## surface reaction CCCHCO_ads → CHCO_ads + C2_ads over W(110)
RPBE//rev-vdW-DF2 results
activation energy from the adsorbed reactant: 0.79 eV

## amorphous In-Ga oxide (In:Ga = 1:1), In atom (bonded to 5 O at 2.07 to 2.27 Å), defect-free, quenched sample 3
HSE06 on r2SCAN geometries results
remark: such values missed their lab check, which had only other elements; a learned potential made the glass
indium-115 quadrupolar coupling C_Q: -159 MHz